DFT results

Compound, System, Method, Remark, Relative energy of La at this site vs. the film center (negative if more stable here) [eV per La]
"substrate-free ZrO2 film with a thickness of 6 cation layers, cut parallel to the (010) plane of the polar Pca21 crystal", "spontaneous polarization along c, 2×1 cell, bare surfaces, co-doped with 1 La (on Zr) and 1 H (interstitial) per 54 Å², dopants in the subsurface (second) cation plane", LDA on r²SCAN+rVV10 geometries, the same calculation in r2SCAN+rVV10 missed its lab check; the doped film is only metastable with the dopants in the middle, -0.612